Calculated properties

| crystal | system | functional | remark | adsorption energy (negative if bound) [eV] |
|---|---|---|---|---|
| CH3 on the Ru(0001) surface at a p-cymene precoverage of 0.6 molecules nm⁻² | 1.59 nm² cell, cymene: p-cymene | rev-vdW-DF2 | this method missed its lab check on clean surfaces | -2.37 |